According to AMSET (on r2SCAN+U's bands), Ti3SnO8 (Cmmm, No. 65) (light: sun, lifetime: 1, gap: HSE06, bands: semilocal) has an electron mobility in the cell of 34.1 cm² V⁻¹ s⁻¹ and a hole mobility μp in the solar cell of 21.5 cm² V⁻¹ s⁻¹.

At the AMSET (on r2SCAN's bands) level, ordered InTe0.5Se0.5 (P-6m2, No. 187) shows an electron mobility in the cell of 863.9 cm² V⁻¹ s⁻¹ and a hole mobility μp in the solar cell of 223.5 cm² V⁻¹ s⁻¹.

According to AMSET (on r2SCAN's bands), GeAs4Se8 (F-43m, No. 216) has an electron mobility in the cell of 207.2 cm² V⁻¹ s⁻¹ and a hole mobility μp in the solar cell of 42.0 cm² V⁻¹ s⁻¹.

At the AMSET (on r2SCAN's bands) level, Na2PdS2 (Cmc21, No. 36) shows an electron mobility in the cell of 16.9 cm² V⁻¹ s⁻¹ and a hole mobility μp in the solar cell of 4.4 cm² V⁻¹ s⁻¹.